When SrAl2PbO6 in P4/mmm (at 6 GPa) is calculated with r2SCAN, the a is 3.746 Å, the lattice parameter c is 7.384 Å, the calculated density is 7.129 g/cm^3, the average nearest-neighbor distance ⟨dNN⟩ is 2.009 Å, the distance from lead to the closest atom in its first coordination shell is 2.569 Å and the distance from lead to the furthest atom in its first coordination sphere is 2.649 Å.
We ran PBEsol on NbWMo3 in Fmm2 (-1% biaxial strain in the (001) plane) and found that its a is 3.127 Å, its b is 4.427 Å, its lattice parameter c is 22.56 Å, its calculated density is 12.01 g/cm^3, its average nearest-neighbor distance ⟨dNN⟩ is 2.709 Å and its distance from molybdenum to the closest atom in its first coordination shell is 2.707 Å.
When In2AlAsSb2 in Imm2 is calculated with r2SCAN, the a is 4.414 Å, the b is 13.34 Å, the lattice parameter c is 6.255 Å, the calculated density is 5.185 g/cm^3, the average nearest-neighbor distance ⟨dNN⟩ is 2.623 Å and the distance from aluminum to the closest atom in its first coordination shell is 2.547 Å.
When BaS in P63/mmc is calculated with PBEsol, the a is 4.375 Å, the lattice parameter c is 7.683 Å, the calculated density is 4.417 g/cm^3, the average nearest-neighbor distance ⟨dNN⟩ is 3.173 Å, the distance from sulfur to the closest atom in its first coordination shell is 3.173 Å and the distance from sulfur to the furthest atom in its first coordination sphere is 3.173 Å. In the lab, BaS (Fm-3m) shows a density of 4.25 g/cm³.